First-principles data

Calculations on the (001) surface of AgNi2CoO6 (space group C2/m) (no spin) with r2SCAN+U+rVV10 yield an ionization potential (IP) of 4.98 eV.
Calculations on a (11-20)-oriented surface of ordered Mg0.8Zn0.2Se (space group R3m) with r2SCAN+rVV10 yield an ionization potential (IP) of 6.20 eV.
Calculations on a (211)-oriented surface of Tc3Sb3As4 (space group Im-3m) with r2SCAN+rVV10 yield an ionization potential (IP) of 4.70 eV.
With DFT (r2SCAN), we obtain for the (130) surface of Ba2BiO2(AsO4) (space group Cmc21) an ionization potential (IP) of 4.61 eV.
With r2SCAN+rVV10, we obtain for a (0001)-oriented surface of germanium disulphide (GeS2) (space group R-3m) an ionization potential (IP) of 5.03 eV.
With DFT (r2SCAN), we obtain for a (110)-oriented surface of NaAlSe2 (space group I4/mcm) an ionization potential (IP) of 4.41 eV.
With DFT (r2SCAN), we obtain for a (111)-oriented surface of Ca3CdF8 (space group Pm-3m) an ionization potential (IP) of 8.35 eV.
Calculations on a (110)-oriented surface of chalcopyrite-type BeSiP2 with r2SCAN+rVV10 yield an ionization potential (IP) of 5.85 eV.